Relaxed structures from a DFT study of an O vacancy holding one H in amorphous In-Mg oxide (In:Mg = 5:1)

They can include metastable forms and reference structures, such as a clean host or a free molecule. Learned potentials proposed many of the starting structures, and made any amorphous part.

A periodic cell (HIn50Mg10O84, charge +1), relaxed in r2SCAN:
145
Lattice="12.3218 0 0 0 12.3218 0 0 0 12.3218" pbc="T T T"
In 3.6 7.369 0.026
Mg 6.888 3.651 0.135
O 1.609 7.942 0.141
In 12.222 9.84 0.093
O 3.503 5.145 0.156
O 3.862 10.01 0.285
O 5.558 7.869 0.853
O 10.095 4.197 1.036
O 5.426 0.355 1.061
O 9.126 7.472 1.112
O 7.314 10.219 1.231
O 0.274 11.595 1.21
In 12.313 4.006 1.258
O 7.406 2.252 1.446
In 7.572 12.299 1.394
O 12.137 6.154 1.527
In 7.192 6.565 1.469
In 9.287 9.585 1.729
In 3.898 11.409 1.843
In 11.114 0.628 1.919
O 5.863 4.892 2.026
O 11.447 8.994 1.973
O 3.826 2.796 2.085
O 9.451 11.694 2.142
Mg 10.221 6.032 2.221
O 3.341 7.064 2.227
In 1.256 7.662 2.19
In 3.758 4.99 2.322
O 2.395 0.321 2.401
O 0.031 2.232 2.548
In 8.917 3.214 2.471
In 5.624 1.952 2.685
O 1.768 4.364 2.783
In 4.883 8.391 2.892
O 1.826 9.526 2.983
O 8.409 5.097 3.082
Mg 1.095 11.336 3.09
O 4.949 10.415 3.313
O 6.814 0.354 3.371
O 9.751 1.593 3.405
In 2.128 2.19 3.352
O 6.685 7.367 3.382
O 11.126 4.521 3.841
O 9.249 9.675 3.916
O 9.86 7.06 4.048
In 11.245 8.567 4.007
In 6.413 5.15 4.054
O 11.683 12.082 4.053
O 0.771 7.209 4.207
In 9.526 11.778 4.346
O 6.245 3.023 4.376
In 0.733 5.082 4.459
In 11.216 2.454 4.607
O 4.302 4.979 4.639
O 3.626 1.615 4.84
In 8.083 8.085 4.836
O 4.046 8.208 4.774
In 6.259 11.3 4.752
In 1.933 9.039 5.046
O 0.919 2.926 5.071
In 9.534 5.272 5.099
O 1.938 11.183 5.125
O 9.194 3.268 5.503
O 12.162 9.343 5.633
O 7.964 0.134 5.719
O 7.484 6.004 5.678
O 6.663 9.424 5.707
Mg 4.443 3.166 5.765
In 3.408 6.526 5.787
In 7.469 2.216 5.883
In 0.006 11.455 6.013
In 3.074 0.18 6.292
O 1.675 5.493 6.309
Mg 4.637 9.369 6.315
O 10.27 11.139 6.395
O 4.905 11.455 6.372
O 11.169 1.888 6.723
O 9.121 8.296 6.782
O 10.748 5.274 6.864
O 2.831 8.467 6.908
O 6.035 3.32 7.04
In 0.862 2.501 7.128
O 1.118 0.418 7.231
Mg 10.865 9.225 7.201
O 3.035 2.742 7.408
In 6.474 5.386 7.492
O 4.361 5.991 7.595
In 9.091 12.291 7.605
In 9.998 3.348 7.714
Mg 0.196 5.936 7.664
In 7.362 9.09 7.755
O 8.35 1.862 7.946
In 9.501 6.573 8.131
O 8.425 4.645 8.205
O 11.472 7.545 8.162
O 5.271 9.28 8.201
O 12.272 10.244 8.225
In 2.659 4.745 8.336
O 0.603 4.089 8.44
O 7.308 7.137 8.419
O 7.579 11.056 8.53
In 5.434 11.497 8.527
O 3.36 12.006 8.65
In 3.734 7.816 8.809
O 1.816 6.621 8.993
In 6.951 2.963 9.136
In 0.093 12.047 9.149
O 5.567 1.303 9.296
In 3.221 1.68 9.329
In 0.674 8.514 9.283
H 9.525 9.379 9.361
O 10.195 12.221 9.481
O 6.059 4.808 9.557
O 0.949 1.484 9.837
O 10.591 3.054 9.774
O 2.575 9.12 9.933
O 3.13 3.661 10.089
Mg 0.246 3.353 10.283
O 9.331 6.363 10.264
In 6.914 6.656 10.409
In 8.744 10.741 10.432
O 4.704 6.959 10.563
O 5.341 11.094 10.645
In 3.119 10.927 10.735
In 9.587 1.457 10.832
Mg 4.579 4.831 10.804
O 7.544 8.724 10.926
O 8.152 3.01 10.98
O 0.931 11.165 10.962
O 11.767 8.199 11.069
In 9.779 4.523 11.21
O 3.23 0.786 11.415
In 5.625 0.819 11.356
O 11.92 4.84 11.425
In 9.656 8.047 11.393
O 7.91 0.111 11.479
O 5.279 2.928 11.692
Mg 0.26 6.583 11.909
In 0.917 0.736 12.027
O 10.016 10.054 12.041
O 7.436 5.485 12.053
In 5.989 9.637 12.086
O 11.089 1.281 12.234
O 1.232 2.79 12.314
In 3.277 2.942 12.318

A periodic cell (HIn50Mg10O84, charge +1), relaxed in HSE06:
145
Lattice="12.3218 0 0 0 12.3218 0 0 0 12.3218" pbc="T T T"
O 1.263 2.774 0.018
In 3.305 2.903 0.017
Mg 6.934 3.614 0.068
In 3.652 7.217 0.051
O 1.699 7.794 0.113
In 12.1 9.935 0.099
O 3.592 5.064 0.193
O 3.875 10.093 0.317
O 5.543 7.872 0.863
O 5.451 0.394 1.031
O 10.111 4.213 1.014
O 9.089 7.477 1.112
O 7.296 10.248 1.21
O 0.279 11.64 1.21
In 0.016 4.012 1.255
O 7.45 2.272 1.437
In 7.575 12.314 1.385
O 12.133 6.155 1.526
In 7.172 6.542 1.487
In 9.238 9.594 1.74
In 11.12 0.647 1.941
O 11.381 9.026 1.937
In 3.962 11.467 1.869
O 3.837 2.763 2.111
O 5.86 4.887 2.099
O 9.443 11.716 2.148
Mg 10.217 6.049 2.216
In 1.297 7.634 2.155
O 3.364 7.02 2.255
In 3.773 4.951 2.374
O 2.429 0.296 2.478
O 0.036 2.248 2.548
In 8.953 3.239 2.455
In 5.68 2.006 2.653
O 1.782 4.358 2.786
In 4.887 8.372 2.904
O 1.735 9.486 3
O 8.422 5.1 3.082
Mg 1.103 11.32 3.086
O 6.762 0.347 3.343
O 4.957 10.393 3.31
O 9.772 1.624 3.405
In 2.132 2.174 3.38
O 6.696 7.373 3.385
O 11.133 4.544 3.856
O 9.241 9.684 3.909
In 11.267 8.571 3.957
O 11.684 12.055 4.044
In 6.429 5.14 4.092
O 9.864 7.081 4.053
O 0.751 7.203 4.163
In 9.544 11.772 4.344
O 6.253 3.013 4.382
In 0.746 5.096 4.447
In 11.215 2.501 4.611
O 4.32 4.968 4.68
In 6.257 11.297 4.743
In 8.095 8.093 4.833
O 4.026 8.188 4.764
O 3.563 1.618 4.928
In 1.907 8.997 5.049
O 0.922 2.952 5.053
In 9.546 5.297 5.104
O 1.935 11.131 5.157
O 9.187 3.303 5.499
O 12.133 9.323 5.619
O 7.971 0.143 5.685
O 7.487 6.01 5.69
O 6.671 9.418 5.693
Mg 4.433 3.158 5.804
In 3.427 6.514 5.811
In 7.489 2.225 5.87
In 0.006 11.43 5.998
In 3.062 0.13 6.314
O 1.664 5.528 6.291
Mg 4.629 9.356 6.291
O 10.273 11.164 6.394
O 4.912 11.427 6.351
O 11.197 1.975 6.7
O 9.108 8.299 6.803
O 10.733 5.309 6.876
O 2.84 8.446 6.891
O 6.062 3.322 7.034
In 0.893 2.527 7.098
O 1.074 0.431 7.21
Mg 10.864 9.213 7.196
O 3.032 2.813 7.443
In 6.483 5.382 7.507
O 4.364 5.994 7.618
In 9.056 12.271 7.595
In 10.005 3.367 7.704
Mg 0.199 5.959 7.658
In 7.338 9.07 7.74
O 8.372 1.858 7.919
O 8.439 4.648 8.211
In 9.498 6.579 8.159
O 11.461 7.551 8.204
O 5.26 9.265 8.18
O 12.254 10.243 8.232
O 0.618 4.106 8.425
In 2.658 4.773 8.374
O 7.316 7.13 8.441
O 7.559 11.036 8.51
In 5.407 11.476 8.508
O 3.369 12.072 8.562
In 3.709 7.833 8.814
O 1.81 6.65 8.991
In 6.972 2.947 9.109
In 0.087 12.054 9.121
O 5.594 1.29 9.281
In 3.232 1.698 9.32
In 0.65 8.533 9.319
H 9.502 9.364 9.401
O 10.176 12.219 9.463
O 6.082 4.778 9.551
O 0.936 1.479 9.838
O 10.613 3.05 9.762
O 2.556 9.191 9.872
O 3.132 3.656 10.108
Mg 0.267 3.362 10.25
O 9.348 6.353 10.303
In 6.885 6.657 10.415
In 8.708 10.743 10.42
O 4.689 6.926 10.546
O 5.31 11.075 10.617
In 9.602 1.449 10.812
Mg 4.625 4.765 10.811
In 3.095 10.925 10.797
O 8.197 3.015 10.947
O 7.511 8.714 10.945
O 0.892 11.182 10.964
O 11.766 8.243 11.129
In 9.841 4.507 11.186
In 5.63 0.788 11.321
O 3.233 0.773 11.376
O 11.962 4.829 11.422
In 9.629 8.053 11.411
O 7.906 0.116 11.459
O 5.298 2.886 11.689
Mg 0.248 6.59 11.913
In 0.873 0.761 11.989
O 9.952 10.068 12.042
O 7.325 5.49 12.06
In 5.959 9.637 12.095
O 11.065 1.271 12.242

A periodic cell (HIn50Mg10O84, charge +1), relaxed in r2SCAN:
145
Lattice="12.3218 0 0 0 12.3218 0 0 0 12.3218" pbc="T T T"
In 3.269 2.963 0.009
O 1.695 7.853 0.035
Mg 6.911 3.562 0.067
O 3.575 5.128 0.14
In 12.058 9.961 0.052
O 3.923 10.002 0.459
O 5.651 7.866 0.74
O 10.081 4.212 1.034
O 9.119 7.471 1.137
In 12.307 4.059 1.236
O 0.161 11.672 1.17
O 5.224 0.37 1.285
O 7.323 2.21 1.466
O 12.116 6.23 1.503
In 7.196 6.521 1.477
O 7.166 10.005 1.698
In 7.369 12.18 1.652
In 11.004 0.709 1.85
In 9.225 9.58 1.8
O 11.392 9.09 1.921
O 3.769 2.856 2.096
O 5.853 4.908 2.063
In 1.346 7.718 2.083
In 3.741 11.361 2.053
O 9.381 11.702 2.142
Mg 10.223 6.011 2.231
O 3.428 7.125 2.172
In 3.755 5.035 2.327
O 2.258 0.379 2.373
In 8.837 3.215 2.43
O 12.296 2.277 2.502
O 1.738 4.436 2.722
In 5.532 1.992 2.757
In 5.006 8.463 2.824
O 1.851 9.634 2.863
Mg 0.967 11.387 3.026
O 8.408 5.109 3.077
In 2.096 2.229 3.334
O 9.718 1.619 3.378
O 6.718 7.359 3.39
O 4.89 10.435 3.483
O 6.773 0.461 3.553
O 11.134 4.576 3.813
In 11.298 8.55 3.937
O 9.319 9.676 3.974
O 11.673 12.134 4.034
In 6.405 5.184 4.08
O 9.881 7.074 4.054
O 0.834 7.278 4.088
O 6.249 3.068 4.409
In 0.737 5.147 4.414
In 9.573 11.776 4.368
In 11.225 2.493 4.536
O 4.288 4.975 4.633
O 4.06 8.191 4.685
O 3.663 1.618 4.792
In 6.308 11.285 4.823
In 8.124 8.089 4.85
In 2.005 9.073 4.947
O 0.94 2.978 5.012
In 9.529 5.274 5.08
O 1.98 11.204 5.078
O 9.182 3.276 5.47
O 12.228 9.345 5.55
O 7.503 6.018 5.702
O 6.69 9.384 5.71
O 8.031 0.089 5.765
Mg 4.462 3.162 5.769
In 3.428 6.542 5.764
In 7.488 2.168 5.857
In 0.05 11.457 5.959
Mg 4.653 9.355 6.247
In 3.118 0.193 6.277
O 1.659 5.554 6.254
O 10.34 11.115 6.387
O 4.95 11.434 6.396
O 11.204 1.946 6.636
O 10.773 5.304 6.818
O 2.875 8.46 6.845
O 9.149 8.328 6.867
In 0.886 2.536 7.066
O 6.065 3.239 7.073
Mg 10.965 9.198 7.116
O 1.105 0.453 7.163
O 3.056 2.779 7.368
In 6.505 5.314 7.517
In 10.014 3.365 7.63
Mg 0.216 5.95 7.637
O 4.39 5.965 7.568
In 9.157 12.239 7.635
In 7.325 9.042 7.763
O 8.416 1.84 7.92
In 9.513 6.553 8.129
O 8.473 4.653 8.193
O 11.467 7.543 8.194
O 5.261 9.26 8.155
O 0.058 10.177 8.172
In 2.695 4.751 8.305
O 0.652 4.112 8.4
O 7.296 7.099 8.436
O 3.329 12.103 8.471
O 7.681 10.951 8.588
In 5.357 11.449 8.554
In 3.747 7.816 8.771
O 1.835 6.628 8.945
In 0.25 12.002 9.065
In 6.968 2.835 9.168
In 3.23 1.675 9.317
In 0.694 8.492 9.3
O 5.587 1.196 9.396
O 10.418 12.089 9.382
O 6.115 4.715 9.567
O 10.676 3.145 9.677
O 0.972 1.487 9.825
O 2.588 9.107 9.91
O 3.128 3.651 10.072
H 8.277 0.548 10.29
Mg 0.32 3.405 10.254
O 9.325 6.397 10.279
In 6.92 6.635 10.418
O 4.735 6.898 10.489
In 9.789 1.503 10.584
O 5.112 10.959 10.592
In 8.58 10.977 10.567
Mg 4.61 4.779 10.773
O 7.651 8.843 10.845
O 8.242 2.999 10.975
In 3.05 10.793 10.957
O 0.926 11.154 10.978
O 11.719 8.266 11.094
In 9.783 4.531 11.202
O 3.182 0.748 11.421
O 11.917 4.87 11.407
In 5.439 0.688 11.496
In 9.615 8.047 11.468
O 5.263 2.845 11.696
Mg 0.233 6.622 11.895
O 7.178 11.758 11.928
In 0.904 0.781 12.001
O 9.893 10.119 11.984
O 7.428 5.448 12.05
O 11.081 1.326 12.16
In 6.091 9.772 12.179
O 1.226 2.836 12.282
In 3.693 7.321 12.301

A periodic cell (HIn50Mg10O84, charge +1), relaxed in HSE06:
145
Lattice="12.3218 0 0 0 12.3218 0 0 0 12.3218" pbc="T T T"
In 3.291 2.933 0.028
Mg 6.959 3.538 0.002
In 3.723 7.206 0.001
O 1.754 7.756 0.039
In 11.987 10.016 0.052
O 3.637 5.068 0.172
O 3.929 10.097 0.506
O 5.616 7.884 0.767
O 10.103 4.234 1.005
O 9.075 7.471 1.134
In 0.009 4.061 1.234
O 0.187 11.693 1.164
O 5.263 0.452 1.251
O 7.386 2.245 1.448
O 12.113 6.226 1.496
In 7.164 6.51 1.491
In 7.385 12.199 1.628
O 7.161 10.04 1.674
In 9.186 9.591 1.803
In 11.031 0.709 1.868
O 11.3 9.112 1.88
O 3.778 2.829 2.122
O 5.846 4.895 2.129
In 1.372 7.654 2.083
In 3.844 11.47 2.069
O 9.382 11.723 2.138
Mg 10.216 6.031 2.22
O 3.437 7.081 2.195
In 8.895 3.245 2.411
In 3.764 5 2.371
O 2.288 0.348 2.461
O 12.309 2.287 2.503
In 5.617 2.077 2.699
O 1.746 4.436 2.728
In 4.98 8.449 2.845
O 1.698 9.544 2.915
Mg 0.984 11.351 3.02
O 8.416 5.112 3.071
O 9.745 1.645 3.37
In 2.103 2.216 3.361
O 6.709 7.366 3.393
O 6.727 0.449 3.513
O 4.889 10.424 3.479
O 11.135 4.584 3.818
In 11.312 8.563 3.886
O 9.301 9.686 3.964
O 11.675 12.097 4.019
In 6.419 5.178 4.113
O 9.882 7.095 4.05
O 0.792 7.242 4.079
O 6.25 3.059 4.419
In 0.74 5.143 4.417
In 9.584 11.767 4.361
In 11.225 2.527 4.539
O 4.308 4.972 4.669
O 4.027 8.178 4.689
In 8.128 8.098 4.84
In 6.301 11.295 4.817
O 3.598 1.628 4.87
O 0.94 2.995 5.001
In 1.96 9.02 4.971
In 9.542 5.298 5.077
O 1.977 11.141 5.115
O 9.176 3.308 5.467
O 12.187 9.32 5.543
O 8.033 0.107 5.731
O 7.506 6.024 5.708
O 6.692 9.388 5.696
Mg 4.458 3.155 5.796
In 3.443 6.528 5.793
In 7.507 2.185 5.852
In 0.046 11.431 5.944
O 1.659 5.569 6.246
Mg 4.637 9.353 6.232
In 3.099 0.156 6.271
O 10.337 11.135 6.379
O 4.95 11.419 6.386
O 11.226 2.019 6.617
O 10.767 5.329 6.819
O 2.879 8.44 6.848
O 9.134 8.326 6.877
In 0.912 2.553 7.045
O 1.07 0.457 7.14
O 6.091 3.246 7.069
Mg 10.953 9.189 7.113
O 3.053 2.83 7.403
In 6.517 5.314 7.531
In 10.022 3.386 7.622
Mg 0.221 5.961 7.632
O 4.395 5.969 7.593
In 9.14 12.231 7.627
In 7.307 9.032 7.742
O 8.433 1.84 7.904
In 9.514 6.561 8.142
O 5.252 9.256 8.143
O 8.492 4.669 8.189
O 11.456 7.544 8.219
O 0.043 10.171 8.175
In 2.697 4.771 8.34
O 0.666 4.12 8.39
O 3.334 12.156 8.42
O 7.3 7.102 8.453
In 5.318 11.433 8.546
O 7.689 10.928 8.58
In 3.729 7.827 8.784
O 1.829 6.646 8.947
In 0.245 12.005 9.038
In 6.98 2.816 9.144
In 3.218 1.689 9.312
In 0.675 8.502 9.315
O 10.434 12.13 9.338
O 5.609 1.177 9.381
O 6.138 4.688 9.561
O 10.701 3.144 9.666
O 0.974 1.482 9.818
O 2.567 9.141 9.89
O 3.136 3.648 10.09
Mg 0.345 3.411 10.231
H 8.301 0.534 10.302
O 9.333 6.389 10.31
In 6.905 6.635 10.418
O 4.726 6.875 10.485
In 9.82 1.496 10.563
O 5.072 10.943 10.579
In 8.529 10.966 10.56
Mg 4.655 4.725 10.788
O 8.287 3.008 10.935
O 7.626 8.829 10.873
In 3.023 10.77 11.019
O 0.905 11.164 10.974
O 11.722 8.287 11.131
In 9.846 4.519 11.169
O 3.181 0.746 11.409
O 11.96 4.864 11.402
In 5.426 0.672 11.458
In 9.601 8.046 11.489
O 5.282 2.822 11.697
Mg 0.234 6.627 11.897
O 9.856 10.126 11.945
O 7.145 11.755 11.913
In 0.879 0.794 11.96
O 7.314 5.459 12.059
O 11.073 1.304 12.164
In 6.064 9.772 12.188
O 1.25 2.821 12.3

A periodic cell (HIn50Mg10O84, charge +1), relaxed in r2SCAN:
145
Lattice="12.3218 0 0 0 12.3218 0 0 0 12.3218" pbc="T T T"
Mg 6.846 3.674 0.147
O 3.477 5.207 0.065
O 1.585 7.957 0.127
In 1.212 0.626 0.169
In 12.255 9.799 0.177
O 3.877 9.934 0.268
H 9.592 1.718 0.705
O 5.603 7.856 0.824
O 10.103 4.272 0.979
O 5.339 0.327 1.118
O 9.11 7.491 1.141
In 0.004 4.039 1.168
O 7.347 10.257 1.164
O 0.031 11.542 1.383
In 7.505 0.04 1.469
O 7.243 2.298 1.516
O 12.133 6.169 1.464
In 7.209 6.548 1.465
In 10.905 0.718 1.603
In 9.29 9.61 1.759
In 3.858 11.314 1.855
O 3.764 2.839 1.958
O 5.852 4.933 1.994
O 11.388 8.938 1.987
O 2.293 0.319 2.153
In 3.75 5.011 2.24
Mg 10.234 6.026 2.207
O 3.357 7.087 2.173
In 1.261 7.621 2.169
O 9.402 11.682 2.2
O 0.014 2.168 2.312
In 8.931 3.168 2.35
O 1.732 4.409 2.721
In 5.476 1.934 2.774
In 4.922 8.361 2.876
O 1.779 9.548 2.873
O 8.432 5.051 3.057
Mg 0.976 11.372 3.127
In 2.072 2.252 3.206
O 4.967 10.392 3.317
O 6.758 0.385 3.428
O 9.74 1.597 3.401
O 6.724 7.368 3.38
O 11.154 4.439 3.809
In 6.439 5.139 4.023
In 11.265 8.554 4.048
O 9.287 9.666 3.966
O 9.891 7.029 4.078
O 0.764 7.214 4.187
O 11.73 12.264 4.25
O 6.26 3.045 4.394
In 9.631 11.793 4.379
O 3.772 1.677 4.516
In 0.719 5.041 4.462
In 11.275 2.298 4.593
O 4.313 4.999 4.583
O 4.03 8.218 4.733
In 6.343 11.251 4.753
In 8.127 8.051 4.861
O 1.974 11.167 4.937
O 0.96 2.861 5.006
In 1.948 9.051 4.965
In 9.57 5.188 5.059
O 9.256 3.215 5.571
O 12.218 9.41 5.649
O 8.005 0.088 5.727
Mg 4.483 3.199 5.713
O 7.531 5.989 5.662
In 3.417 6.529 5.75
O 6.654 9.374 5.692
In 3.185 0.218 5.899
In 7.503 2.184 5.86
In 0.091 11.527 6.167
O 1.68 5.514 6.265
Mg 4.601 9.392 6.291
O 4.933 11.486 6.34
O 10.325 11.14 6.454
O 11.228 1.812 6.756
O 10.774 5.302 6.837
O 9.146 8.361 6.864
O 2.819 8.489 6.869
O 1.478 0.451 6.982
O 6.072 3.294 7.031
In 0.899 2.415 7.192
Mg 10.924 9.295 7.201
O 3.117 2.781 7.29
In 6.507 5.345 7.463
O 4.383 5.995 7.55
In 9.088 12.257 7.64
In 10.036 3.312 7.704
Mg 0.218 5.967 7.654
In 7.304 9.055 7.74
O 8.355 1.838 7.938
In 9.527 6.562 8.087
O 8.481 4.643 8.219
O 11.499 7.614 8.159
O 5.244 9.294 8.173
In 2.659 4.722 8.263
O 0.601 4.112 8.392
O 7.309 7.11 8.385
O 12.197 10.416 8.443
In 5.445 11.492 8.546
O 7.62 10.96 8.589
In 3.726 7.797 8.762
O 3.412 11.879 8.819
O 1.829 6.619 8.954
In 6.952 2.924 9.143
In 3.183 1.603 9.209
O 5.583 1.262 9.299
In 0.69 8.574 9.291
O 0.987 1.534 9.4
O 6.085 4.8 9.519
O 9.954 12.127 9.595
In 12.174 12.115 9.72
O 10.592 3.008 9.781
O 3.163 3.626 9.997
O 2.6 9.046 9.978
Mg 0.269 3.259 10.243
O 9.349 6.412 10.238
In 6.952 6.623 10.364
O 4.763 7.002 10.528
In 8.507 10.85 10.629
Mg 4.577 4.865 10.72
In 3.166 10.891 10.712
O 5.438 11.077 10.687
O 7.671 8.809 10.795
In 9.586 1.483 10.956
O 8.152 3.052 10.985
In 9.788 4.539 11.145
O 11.755 8.22 11.066
O 1.091 11.136 11.223
O 3.228 0.819 11.42
In 5.554 0.842 11.403
O 11.949 4.825 11.358
In 9.677 8.025 11.47
O 7.795 0.241 11.591
O 11.491 0.819 11.635
O 5.278 2.966 11.631
Mg 0.283 6.578 11.839
O 7.458 5.506 12.028
O 9.983 10.065 11.984
In 6.005 9.607 12.078
O 1.215 2.747 12.21
In 3.254 3.008 12.174
In 3.597 7.444 12.283

A periodic cell (HIn50Mg10O84, charge +1), relaxed in HSE06:
145
Lattice="12.3218 0 0 0 12.3218 0 0 0 12.3218" pbc="T T T"
Mg 6.928 3.611 0.067
O 3.591 5.121 0.117
O 1.687 7.779 0.137
In 1.193 0.634 0.172
In 12.072 9.907 0.177
O 3.884 10.063 0.301
H 9.637 1.737 0.681
O 5.566 7.877 0.842
O 10.1 4.299 0.96
O 5.41 0.449 1.065
O 9.001 7.487 1.116
In 0.01 4.04 1.16
O 7.272 10.313 1.18
O 12.318 11.596 1.401
In 7.528 0.097 1.452
O 7.323 2.348 1.533
O 12.106 6.159 1.471
In 7.148 6.522 1.473
In 10.886 0.761 1.639
O 11.168 8.92 1.822
In 9.167 9.63 1.758
In 3.993 11.475 1.817
O 3.786 2.815 1.977
O 5.851 4.936 2.106
O 2.301 0.286 2.165
Mg 10.2 6.108 2.178
O 3.397 7.061 2.223
In 1.312 7.485 2.168
O 9.378 11.711 2.201
O 0.04 2.179 2.279
In 3.773 4.977 2.306
In 8.982 3.235 2.388
O 1.754 4.403 2.725
In 5.551 2.026 2.76
In 4.941 8.379 2.904
O 1.204 9.398 3.032
O 8.464 5.098 3.083
Mg 0.955 11.368 3.135
In 2.082 2.24 3.2
O 4.902 10.412 3.316
O 6.688 0.376 3.392
O 9.767 1.634 3.405
O 6.744 7.405 3.385
O 11.18 4.402 3.855
In 11.386 8.624 3.887
O 9.297 9.695 3.946
In 6.474 5.164 4.086
O 9.972 7.088 4.067
O 0.799 7.101 4.2
O 11.724 12.258 4.263
O 6.295 3.062 4.409
In 9.638 11.784 4.382
O 3.765 1.688 4.532
In 0.749 4.995 4.492
In 11.277 2.314 4.629
O 4.343 4.997 4.631
O 3.968 8.223 4.716
In 6.317 11.268 4.747
In 8.191 8.081 4.843
O 1.992 11.087 4.902
O 0.983 2.831 4.992
In 1.874 8.974 5.025
In 9.631 5.245 5.058
O 9.258 3.273 5.57
O 8.001 0.112 5.69
Mg 4.489 3.192 5.74
O 7.566 6.026 5.678
O 6.659 9.385 5.654
O 12.167 9.374 5.658
In 3.167 0.184 5.821
In 3.429 6.517 5.771
In 7.538 2.214 5.861
In 0.09 11.481 6.152
O 1.713 5.481 6.295
Mg 4.569 9.387 6.267
O 4.904 11.475 6.33
O 10.321 11.16 6.458
O 11.255 1.879 6.751
O 1.474 0.43 6.911
O 10.785 5.33 6.86
O 9.13 8.362 6.88
O 2.818 8.451 6.872
O 6.105 3.313 7.024
In 0.932 2.402 7.19
Mg 10.908 9.275 7.195
O 3.127 2.782 7.32
In 6.529 5.357 7.473
O 4.398 6.002 7.567
In 9.054 12.244 7.625
In 10.054 3.342 7.694
Mg 0.239 5.969 7.674
In 7.275 9.037 7.698
O 8.383 1.844 7.912
In 9.532 6.572 8.114
O 5.228 9.278 8.141
O 8.507 4.66 8.221
O 11.489 7.614 8.207
In 2.673 4.723 8.292
O 0.632 4.099 8.396
O 7.322 7.117 8.407
O 12.191 10.412 8.45
In 5.406 11.459 8.533
O 7.593 10.94 8.551
In 3.702 7.791 8.777
O 3.407 11.885 8.877
O 1.825 6.622 8.963
In 6.973 2.913 9.107
In 3.188 1.603 9.211
O 5.613 1.243 9.256
In 0.668 8.582 9.331
O 1.002 1.512 9.366
O 6.119 4.777 9.502
O 9.927 12.122 9.565
In 12.175 12.108 9.707
O 10.624 3.012 9.764
O 2.581 9.082 9.941
O 3.194 3.611 10.013
Mg 0.302 3.243 10.232
O 9.352 6.404 10.286
In 6.939 6.625 10.366
O 4.757 6.965 10.518
In 8.443 10.86 10.583
Mg 4.652 4.791 10.739
In 3.136 10.891 10.749
O 5.467 11.064 10.669
O 7.633 8.808 10.82
In 9.618 1.468 10.916
O 8.21 3.051 10.937
In 9.852 4.523 11.117
O 11.751 8.254 11.126
In 5.58 0.821 11.336
O 1.053 11.129 11.252
O 3.229 0.81 11.444
O 11.986 4.814 11.365
In 9.647 8.037 11.498
O 7.81 0.259 11.572
O 11.509 0.806 11.575
O 5.319 2.925 11.616
Mg 0.264 6.588 11.85
O 9.893 10.091 11.933
O 7.301 5.497 12.033
In 5.972 9.609 12.085
O 1.25 2.742 12.214
In 3.295 2.968 12.191
In 3.651 7.277 12.308
